First-principles data

r2SCAN gives Pb4SSe2Te (Cmme) a density of 7.871 g/cm³, a mean distance to the nearest neighbour of 3.068 Å, a lattice constant a of 8.802 Å, a lattice constant b of 12.48 Å and a lattice constant c of 8.804 Å. r2SCAN+rVV10 gives PdTaNbTe6 (Cm) a calculated band gap of 0.00 eV. PBEsol+SOC gives KSmTe2 (R-3m) a density of states within about 0.2 eV of the Fermi level of 2.288 states/eV per atom, a largest spin moment on one atom of 5.244 μB and a largest orbital moment on one atom, in size of 2.002 μB. SCAN+rVV10 gives Co3NiCu2 (P4mm) (+1% biaxial strain in the (001) plane, other dimensions held) a density of states within about 0.2 eV of the Fermi level of 0.630 states/eV per atom, a spin polarisation near the Fermi level of -55.53 % and a largest spin moment on one atom of 1.912 μB. mBEEF predicts that Rh4Cu3Ag2 (Imm2) (remark: doubtful: it includes the strain energy of another functional's geometry) has a formation energy of 0.20 eV per atom. PBEsol gives Zn3Hg2STe4 (R3m) a shear modulus (Hill average) of 17.38 GPa, a Young's modulus (Hill average) of 46.51 GPa, an elastic constant C11 of 70.90 GPa, an elastic constant C12 of 35.45 GPa, an elastic constant C13 of 32.53 GPa and an elastic constant C33 of 88.81 GPa. HSE06 predicts that Ag2SiTe3 (Imm2) has a bulk modulus of 42 GPa. HSE06 predicts that Hg2Be3Se3Te2 (Cm) has a mean distance from the Be site to its 4 nearest neighbours of 2.362 Å. PBEsol+DMFT gives Zr3NbCN3 (Amm2) a largest lasting moment of a d shell in the paramagnet of 0.117 μB, a largest instantaneous moment of a d shell of 1.624 μB and a mass enhancement of the quasiparticles of 1.052. PET-OMat-S (machine-learned potential) gives Sr4Ga6O12S (I-43m) (+2.25% (001) biaxial strain, out-of-plane dimension fixed) an energy relative to the unstrained cell of 9.386 meV/atom and a mean in-plane stress, positive in tension of 3.366 GPa. r2SCAN+SOC gives beta-ditantalum nitride (-2.4% uniaxial deformation along [1-100]) a volume of 13.1 Å³ per atom. SCAN predicts that Au2ZnSiS4 (Pc) has a hole mass (harmonic mean over directions) of 0.830 m_e. r2SCAN gives GeSn3TeSe3 (Imma) (Imma-ordered, unlike-pair fraction 50%) a density of 6.044 g/cm³, a mean distance to the nearest neighbour of 2.974 Å, a lattice constant a of 8.493 Å, a lattice constant b of 12.08 Å and a lattice constant c of 8.499 Å. PBEsol+DMFT predicts that Sr2ScRuO6 (P-1) (on the lattice of Sr2LaRuO6) has a largest lasting moment of a d shell in the paramagnet of 2.438 μB and a largest instantaneous moment of a d shell of 2.744 μB. TM predicts that Sc2IrAgAl4 (Amm2) ((010) plane strained biaxially by -1%) has a density of states within about 0.2 eV of the Fermi level of 0.450 states/eV per atom. optB88-vdW predicts that W2MoSiC4 (P3m1) (P3m1-ordered, unlike-pair fraction 30%) (remark: doubtful: it includes the strain energy of another functional's geometry) has an energy relative to the P3m1 order with 20% unlike pairs of 2.373 meV/atom. r2SCAN+rVV10 predicts that CaMgAu2Si2 (P-3m1) (remark: doubtful: it includes the strain energy of another functional's geometry) has a formation energy of -0.51 eV per atom. PBEsol+DMFT gives BaCoS2O8 (R-3) a largest lasting moment of a d shell in the paramagnet of 2.880 μB and a largest instantaneous moment of a d shell of 2.902 μB. TPSS predicts that BaCaSnBiO6 (F-43m) (at 6 GPa) has a density of states within about 0.2 eV of the Fermi level of 0.106 states/eV per atom. HSE06 predicts that delafossite copper gallium oxide (R-3m) ([1-100], [0001] shear strain component = +2.25%) (remark: doubtful) has a hole mass (harmonic mean over directions) of 2.346 m_e. rev-vdW-DF2 predicts that Cr2Se2ClI (Pmm2) ((001) plane strained biaxially by +3%) has a volume of 24.8 Å³ per atom. LDA predicts that Ir2Ni2Ge3Si (Pm) ((010) plane strained biaxially by +3%) has a density of states within about 0.2 eV of the Fermi level of 0.409 states/eV per atom and a mean in-plane stress, positive in tension of 4.501 GPa. r2SCAN gives Y2Nb3FeGe4 (C222) a volume of 19.0 Å³ per atom. PET-OMat-S (machine-learned potential) gives Ga8N4P2SbAs (Cm) a formation energy of -0.09 eV per atom. EAM (force field) gives TiPdPt6 (C2/m) a bulk modulus of 256 GPa. r2SCAN gives PdAg (Pmmn) (remark: doubtful: the average over energy may be far from the value at the Fermi level itself, and can even change the other way) a density of states within about 0.2 eV of the Fermi level of 0.494 states/eV per atom. r2SCAN+D3(BJ) gives C20H16Cl4Cu4P4 (P-1) (remark: without LO-TO splitting) a highest zone-center phonon of 3187 cm⁻¹. SevenNet-l3i5 (machine-learned potential) gives lithium hexafluoroantimonate(V) (Fm-3m) a formation energy of -2.58 eV per atom. WC gives Ce2AgAuGe2 (P3m1) (remark: doubtful: it includes the strain energy of another functional's geometry) a formation energy of -0.62 eV per atom. EAM (force field) predicts that Mo2W2PdPt7 (Pmm2) ((001) plane strained biaxially by +0.75%) has a volume of 15.9 Å³ per atom. LDA predicts that PdMoO4 (P2/c) (remark: doubtful: it includes the strain energy of another functional's geometry) has a formation energy of -1.62 eV per atom. LDA gives GeWSSe3 (Pm) a density of states within about 0.2 eV of the Fermi level of 0.238 states/eV per atom.